Calculated properties

* chromium(II) chloride [Pnnm, #58]: DFT-HSE06 theoretical band gap E_g 3.5 eV
* Cs5Ca10Br2Cl2F21 [C2, #5]: TASK theoretical band gap E_g 6.8 eV
* Li24Ni9Ge2O25 [P-31m, #162]: r²SCAN+U theoretical band gap E_g 3.6 eV
* tetragonal scheelite BiVO4 [I41/a]: DFT-HSE06 theoretical band gap E_g 3.3 eV